Calculated properties

* Na₃CuSnSe₄ [P2₁/c]: r²SCAN+rVV10 shortest Cu–Se distance 2.40 angstrom, shortest Sn–Se distance 2.53 angstrom, shortest Na–Se distance 2.92 angstrom
* C₁₀H₂₄Br₃HgN [P1̄]: r²SCAN+rVV10 formation energy per atom -0.24 eV per atom
* Ca₂MgO₂Br₂ [I4/mmm]: r²SCAN+rVV10 electron DOS effective mass 0.82 m₀, effective density of states in the conduction band at 300 K 1.9e+19 cm^-3, ΔE to next CB 0.29 eV, hole effective mass m_h* 1.6 m₀, effective hole mass for density of states calculations 3.1 m₀, hole effective density of states (Nv) at 300 K 1.3e+20 cm^-3
* ZrTi₂In [P4/mmm]: r²SCAN ⟨q_Bader⟩(Zr) 0.53 e, ⟨q_Bader⟩(Ti) 0.53 e, ⟨q_Bader⟩(In) -1.59 e
* Ti6Ni5Cu [P-1]: r²SCAN formation energy per atom -0.32 eV per atom
* Fe₆AlSn [P4/mmm]: r²SCAN product of resistivity and electron mean free path along the least favourable axis 13.8 ×10⁻¹⁶ Ω m², spin polarisation of the current 78 %
* YSc₂PdO [P4/mmm]: r²SCAN free-carrier plasma frequency 3.12 eV, root-mean-square Fermi velocity 2.63 ×10⁵ m/s, ρ_0 × λ 15.0 ×10⁻¹⁶ Ω m², lowest Drude plasma frequency 3.01 eV, largest principal plasma frequency 3.17 eV, resistivity–mean free path product along the best axis 14.4 ×10⁻¹⁶ Ω m²
* potassium fluorotitanate [Fm3̄m]: r²SCAN r2SCAN gap without SOC 5.62 eV
* BaGa2GeSe6 [P1]: GW (G0W0 from r²SCAN) calculated energy gap 3.20 eV; vs expt.: BaGa2GeSe6 (R3): band gap = 2.81 eV
* Sc3Cu2Au [P4/mmm]: r²SCAN V/N 17.8 Å³/atom
* W₄Rh₅Zn [P4/mmm]: r²SCAN CIE 1976 lightness 83, a* coordinate in CIELAB color space -1, b* value 1, CIELAB chroma 2
* Hf₂PS₂ [R3̄m]: r²SCAN+rVV10 imaginary part of the dielectric constant due to interband transitions at 3 eV 5.6, imaginary part of the dielectric constant due to interband transitions at 5 eV 9.2